First-principles data

RPBE-D3//r2SCAN+rVV10 predicts that AlCl3 adsorbed on amorphous HfO2 (F: 6.7 nm⁻²) (coverage 0.84 per nm², intact) (remark: not checked against measurements; one small patch, and a learned potential made the glass; counts from the monomer, though the vapour can be largely dimers; the surface is metastable, as it has a lower form) has an adsorption energy (negative if bound) of -1.75 eV.

RPBE-D3//r2SCAN+rVV10 predicts that monatomic H adsorbed on bare (100)-oriented silicon with p(2×2) dimer buckling (coverage 0.85 per nm²) (remark: the same calculation in r2SCAN+rVV10 missed its lab check) has an adsorption energy (negative if bound) of -2.98 eV and an adsorption energy (against half a free H2 molecule) of -0.69 eV.

HSE06-D3//r2SCAN+rVV10 predicts that AlMe3 adsorbed on α-cristobalite SiO2(101) with 4.9 Si-CH3 per nm² (coverage 0.61 per nm², intact) (remark: not checked against measurements; counts from the monomer, though the vapour can be largely dimers) has an adsorption energy (negative if bound) of -0.48 eV.

r2SCAN+rVV10//rev-vdW-DF2 gives adsorbed CH2NH on Mo(110) (remark: the same calculation in rev-vdW-DF2 missed its lab check) an adsorption energy (negative if bound) of -2.92 eV and a formation energy (against CH4(g), NH3(g) and H2(g)) of -0.24 eV.

rev-vdW-DF2//r2SCAN+rVV10 predicts that the BF3/α-Al2O3(0001) adsorption system, bare surface (coverage 0.73 per nm², intact) (remark: not checked against measurements; partly dissociated, with a bond stretched by over 18%) has an adsorption energy (negative if bound) of -1.55 eV.